r2SCAN with the coupling to phonons gives Sc5O6 (C2/m) a Sommerfeld coefficient γ in r2SCAN of 14.78 mJ/(mol K²).

r2SCAN with the coupling to phonons predicts that tetragonal PdPb3Bi2 (P4/mmm) has a Sommerfeld coefficient γ in r2SCAN of 15.82 mJ/(mol K²).

r2SCAN with the coupling to phonons gives hexagonal ScRe2 (P6_3/mmc) a Sommerfeld coefficient γ in r2SCAN of 7.60 mJ/(mol K²).

r2SCAN with the coupling to phonons gives orthorhombic ZnTi6N4 (Cmcm) a Sommerfeld coefficient γ in r2SCAN of 18.26 mJ/(mol K²).

r2SCAN with the coupling to phonons gives cubic Zr6TaN8 (Fm-3m) a Sommerfeld coefficient γ in r2SCAN of 17.40 mJ/(mol K²).

r2SCAN with the coupling to phonons gives LiLaMg2 (P42/mmc) a Sommerfeld coefficient γ in r2SCAN of 4.54 mJ/(mol K²).

r2SCAN with the coupling to phonons gives Ti3B2N2 (R-3m) a Sommerfeld coefficient γ in r2SCAN of 6.49 mJ/(mol K²).

r2SCAN with the coupling to phonons gives Pd8AuGe2 (C2/m) a Sommerfeld coefficient γ in r2SCAN of 10.88 mJ/(mol K²).

r2SCAN with the coupling to phonons predicts that tetragonal SrNi2P2 (I4/mmm) has a Sommerfeld coefficient γ in r2SCAN of 11.01 mJ/(mol K²).

r2SCAN with the coupling to phonons predicts that hexagonal Tm2ReAl3 (P6_3/mmc) has a Sommerfeld coefficient γ in r2SCAN of 8.11 mJ/(mol K²).

r2SCAN with the coupling to phonons gives Sc2Hf4C7 (I4/mmm) a Sommerfeld coefficient γ in r2SCAN of 9.10 mJ/(mol K²).

r2SCAN with the coupling to phonons gives orthorhombic neodymium diantimonide (Cmce) a Sommerfeld coefficient γ in r2SCAN of 2.65 mJ/(mol K²).